Simulation summary

Formula & Theory & Remark & Density of the insulating layer [g/cc] & High-frequency dielectric constant of the insulator \\
\hline
a-Mg$_{0.8}$Ti$_{0.2}$O$_{0.87}$N$_{0.22}$/GaSb & r²SCAN & a learned potential made the glass; this method failed its lab check & 3.144 & 3.673 \\